{"compound": "Cu2Sb-type MnAlGe", "space_group": "P4/nmm", "system": "at 20 GPa", "method": "TM", "density of states within about 0.2 eV of the Fermi level [states/eV per atom]": 0.350, "spin polarisation near the Fermi level [%]": -7.56, "largest spin moment on one atom [μB]": 1.965, "experiment": "MnAlGe (Cu2Sb type, P4/nmm) at ambient pressure: ordered moment = 1.7 μB (for Mn, M(I) site)"}